{"compound": "amorphous SiO2 (densified)", "system": "one CH4 molecule, diffusion bottleneck of a single cell, in an Si10O10 ring, centered 2.04 Å from the closest atom of the guest-free glass, closest contact d(H–O) = 2.18 Å", "method": "r2SCAN on r2SCAN+rVV10 geometries", "remark": "not checked against measurements; the glass is a bond-switching model", "permeation energy barrier ΔE_perm (top of the easiest pathway through the glass, with the free gas as zero) [eV]": 2.33, "bottleneck energy of the easiest diffusion path through the glass, relative to the most stable site [eV]": 2.24}